Computed values

monoclinic NiRuO3(OH) (No. 9) | r2SCAN | density ρ: 5.95 g/cc | energy above the convex hull of competing phases: -5 meV atom⁻¹ | cohesive energy (E_coh): 4.65 eV/atom
tetragonal CaAl2Se4 (No. 97) | r2SCAN+rVV10 | density ρ: 3.91 g/cc | cohesive energy (E_coh): 4.30 eV/atom
orthorhombic ZrReAl (No. 63) | PBE | density ρ: 9.75 g/cc | energy above the convex hull of competing phases: -18 meV atom⁻¹ | cohesive energy (E_coh): 6.29 eV/atom | electronic density of states at the Fermi level N(EF): 0.73 per eV per atom
P2O2Cl2F2 (P21/m) | r2SCAN+D4 | density ρ: 2.17 g/cc | energy above the convex hull of competing phases: 39 meV atom⁻¹
tetragonal Ca2MgMn2As2O2 (No. 119) | r2SCAN | density ρ: 4.38 g/cc | energy above the convex hull of competing phases: 236 meV atom⁻¹ | cohesive energy (E_coh): 4.29 eV/atom | electronic density of states at the Fermi level N(EF): 0.16 per eV per atom
tetragonal LaBi2O4Cl (No. 123) | r2SCAN | density ρ: 7.62 g/cc | energy above the convex hull of competing phases: -55 meV atom⁻¹ | cohesive energy (E_coh): 4.82 eV/atom
tetragonal BeNiI (No. 129) | r2SCAN+rVV10 | density ρ: 5.10 g/cc | cohesive energy (E_coh): 3.22 eV/atom | electronic density of states at the Fermi level N(EF): 0.544 per eV per atom
monoclinic KPd3Br7 (No. 3) | r2SCAN+rVV10 | density ρ: 4.73 g/cc | energy above the convex hull of competing phases: 65 meV atom⁻¹ | cohesive energy (E_coh): 2.87 eV/atom
Be2CrF7 (Imma) | r2SCAN+U | density ρ: 1.49 g/cc | energy above the convex hull of competing phases: 40 meV atom⁻¹
tetragonal RbInSb2 (No. 138) | r2SCAN+rVV10 | density ρ: 4.69 g/cc | cohesive energy (E_coh): 2.66 eV/atom
orthorhombic Co6OF11 (No. 38) | r2SCAN+U | density ρ: 4.66 g/cc | energy above the convex hull of competing phases: 23 meV atom⁻¹
ZrAl (P-6m2) | r2SCAN | density ρ: 5.10 g/cc | energy above the convex hull of competing phases: 76 meV atom⁻¹ | cohesive energy (E_coh): 5.11 eV/atom | electronic density of states at the Fermi level N(EF): 0.49 per eV per atom [measured: ZrAl (Cmcm): density 5.02 g/cm³ (X-ray density, Guinier X-ray diffraction)]
trigonal LiMgAlF6 (No. 149) | r2SCAN | density ρ: 3.32 g/cc | energy above the convex hull of competing phases: 32 meV atom⁻¹ | cohesive energy (E_coh): 5.04 eV/atom
orthorhombic strontium zirconium selenide (SrZrSe3) (No. 62) | r2SCAN+rVV10 | density ρ: 5.36 g/cc | energy above the convex hull of competing phases: 0 meV atom⁻¹ | cohesive energy (E_coh): 5.10 eV/atom
tetragonal ThZr2H7 (No. 109) | r2SCAN | density ρ: 7.26 g/cc | energy above the convex hull of competing phases: 37 meV atom⁻¹ | cohesive energy (E_coh): 3.93 eV/atom | electronic density of states at the Fermi level N(EF): 0.27 per eV per atom
triclinic Cr7Se9Cl3 (No. 1) | r2SCAN | density ρ: 4.76 g/cc | energy above the convex hull of competing phases: 44 meV atom⁻¹ | cohesive energy (E_coh): 3.63 eV/atom